monoclinic CaCs2Te4Th [P2/m] | r2SCAN+rVV10 | mean Bader basin volume V_Bader of Cs 40.7 Å³ | mean Bader basin volume V_Bader of Ca 15.2 Å³ | mean Bader basin volume V_Bader of Th 24.4 Å³ | mean Bader basin volume V_Bader of Te 51.8 Å³